DFT results

1. BiZnInF6 (space group P312): r²SCAN CBM effective mass 2.90 m0
2. LaSbTe (space group Pnma, #62): r2SCAN+rVV10 shortest Sb–Sb bond length 2.95 Å, dNN(La–Te) 3.24 Å
3. ZrMnPt6 (space group P4/mmm, #123): r²SCAN imaginary part of the dielectric constant due to interband transitions at 0.5 eV 32, imaginary part of the dielectric constant due to interband transitions at 0.75 eV 32, imaginary part of the dielectric constant due to interband transitions at 1 eV 28, imaginary part of the dielectric constant due to interband transitions at 1.25 eV 28, imaginary part of the dielectric constant due to interband transitions at 1.5 eV 27, imaginary part of the dielectric constant due to interband transitions at 2 eV 34
4. C7H8IN (space group P2_12_12_1, #19): r2SCAN+rVV10 Vzz(N) -8.49 ×10²¹ V/m², (Vxx − Vyy)/Vzz at the N site 0.22, abs(CQ) for N 4.19 MHz, highest zero-field quadrupole resonance frequency of the N nuclei 3.38 MHz, Vzz(I) 104 ×10²¹ V/m², (Vxx − Vyy)/Vzz at the I site 0.05
5. NaLiCe2Br8 (space group P2/m): r2SCAN+U shifted to the HSE06 gap direct absorption edge (α = 1 μm⁻¹) 5.65 eV, computed energy difference ΔE (absorption onset minus band gap) 1.17 eV, direct absorption edge (α = 10 μm⁻¹) 6.60 eV, direct optical absorption coefficient α at λ = 589 nm 0.00 per μm, η_max of an ideal 0.5 μm thick solar cell (direct transitions only) 0.0 %
6. MnAl2Te4 (space group P-42m): r2SCAN+rVV10 abs(CQ) for Al 0.752 MHz, highest zero-field quadrupole resonance frequency of the Al nuclei 0.211 MHz, Vzz(Te) -27.1 ×10²¹ V/m², (Vxx − Vyy)/Vzz at the Te site 0.61
7. Rb2KAg3Bi2 (space group R-3m, #166): r2SCAN+rVV10 Rb 4p orbital occupancy per atom 6.0, centroid of the occupied Rb 4p PDOS (E_VBM = 0) -11.61 eV, K 3p orbital occupancy per atom 6.0, centroid of the occupied K 3p PDOS (E_VBM = 0) -14.89 eV, Ag 4d orbital occupancy per atom 9.9, centroid of the occupied Ag 4d PDOS (E_VBM = 0) -3.90 eV
8. TlNpO3(TeO3) (space group P1, #1): r²SCAN energy spacing of the two uppermost valence bands 0.46 eV
9. BaAu2ZnSn (space group I-4m2, #119): r²SCAN reflectance dip wavelength 560 nm, R_min at the reflectivity dip 59 %
10. GeTe2 (germanium ditelluride) (space group Fdd2, #43): r2SCAN+rVV10 c-axis hole effective mass 2.4 m0, hole mass along the a-axis 2.6 m0, effective mass of holes in the b direction 3.1 m0
11. SmCo2P2 (space group I4/mmm, #139): r²SCAN reflectivity at 450 nm 43 %, reflectivity at 550 nm 48 %, reflectivity at 633 nm 48 %, reflectivity at 650 nm 49 %
12. Y2ScCuAl3Ge2 (space group Amm2): r²SCAN ħω_p (intraband, unscreened) 3.46 eV, smallest principal Drude plasma energy ħω_p 2.94 eV, lowest-energy plasmon 15.43 eV, solar-weighted absorptance of an optically thick sample 45 %, fraction of daylight transmitted by a 10-nm-thick film 20 %, width of the photon-energy range with hyperbolic dispersion 0.00 eV
13. BaPt4Bi12 (space group Im-3, #204): r2SCAN+rVV10 Vzz(Ba) 0.00 ×10²¹ V/m², Vzz(Bi) 10.2 ×10²¹ V/m², (Vxx − Vyy)/Vzz at the Bi site 0.55, abs(CQ) for Bi 105 MHz, highest zero-field quadrupole resonance frequency of the Bi nuclei 17.0 MHz
14. Sb3O4Cl (space group P2/c): r2SCAN with spin–orbit coupling VB spin splitting 0.00 meV, coefficient α of the SOC-induced valence-band spin splitting 0.00 eV Å, conduction-band spin splitting 0.00 meV, conduction-band spin-splitting constant α 0.00 eV Å
15. Pt8CuGa2 (space group C2/m, #12): r²SCAN N_5d(EF) of Pt in states/(eV·Pt atom) 0.85, N_3d(EF) of Cu in states/(eV·Cu atom) 0.20, N_4s(EF) of Ga in states/(eV·Ga atom) 0.045, N_4p(EF) of Ga in states/(eV·Ga atom) 0.18
16. Sc12NbC7 (space group R-3, #148): r²SCAN Fermi-level density of states 0.52 per eV per atom